Calculated properties

1. potassium yttrium fluoride (KYF$_{4}$) (space group P4/mmm): DFT-PBEsol frequency of the lowest Γ-point optical mode (negative values denote imaginary frequencies) 128.6 cm⁻¹, direction-averaged optical dielectric constant 2.289, lattice thermal conductivity (κ$_{xx}$ + κ$_{yy}$ + κ$_{zz}$)/3 at room temperature 4.748 W/(m·K), phonon thermal conductivity κ$_{ph}$ in the plane normal to c at room temperature 5.759 W/(m·K), c-axis lattice thermal conductivity at room temperature 2.726 W/(m·K), average κ$_{L}$ at room temperature (isotopically pure) 4.754 W/(m·K)
2. MgZnIn intermetallic (space group F$\bar{4}$3m): DFT-HSE06 frequency of the lowest Γ-point optical mode (negative values denote imaginary frequencies) 139.1 cm⁻¹
3. SrAg$_{2}$Ga intermetallic (space group R$\bar{3}$m), +1.6% uniaxial strain along [1-100], other dimensions held: DFT-PBEsol frequency of the lowest Γ-point optical mode (negative values denote imaginary frequencies) 45.15 cm⁻¹
4. WGeSi (space group P4/mmm): vdW-DF2 frequency of the lowest Γ-point optical mode (negative values denote imaginary frequencies) 104.0 cm⁻¹
5. Y5GaN6 (space group P2/m): MACE-MPA-0 (machine-learned potential) frequency of the lowest Γ-point optical mode (negative values denote imaginary frequencies) -100.4 cm⁻¹
6. YSbO$_{4}$ (space group Cmmm): PET-OMAD-S (machine-learned potential) frequency of the lowest Γ-point optical mode (negative values denote imaginary frequencies) -75.95 cm⁻¹
7. Pb2ZnSeTe2 (space group I-4m2): DFT (LDA) frequency of the lowest Γ-point optical mode (negative values denote imaginary frequencies) -35.67 cm⁻¹
8. calcium gallium oxide (Ca$_{3}$GaO) (space group Pm$\bar{3}$m), -1.6% biaxial strain in the (001) plane: DFT-PBEsol frequency of the lowest Γ-point optical mode (negative values denote imaginary frequencies) 111.5 cm⁻¹
9. ZrSi2 (space group Cmcm), -3% biaxial strain in the (001) plane: DFT (LDA) frequency of the lowest Γ-point optical mode (negative values denote imaginary frequencies) 163.9 cm⁻¹
10. CaHfCu$_{2}$ intermetallic (space group P4/mmm): DFT-PBEsol frequency of the lowest Γ-point optical mode (negative values denote imaginary frequencies) 102.5 cm⁻¹, phonon-induced electrical resistivity parallel to the basal plane at room temperature 22.30 uOhm cm, ρ$_{c}$ (phonon-limited, 300 K) 76.35 uOhm cm, e-ph coupling constant 0.377, mean free path l$_{e}$ of conduction electrons at room temperature 4.914 nm
11. rock-salt TiC (space group Fm-3m), +0.75% uniaxial strain along [001]: GFN1-xTB (tight binding) frequency of the lowest Γ-point optical mode (negative values denote imaginary frequencies) 356.4 cm⁻¹
12. GeH$_{3}$Cl (space group Cmc2$_{1}$), at 4.5 GPa: r2SCAN+D3(BJ) frequency of the lowest Γ-point optical mode (negative values denote imaginary frequencies) 63.40 cm⁻¹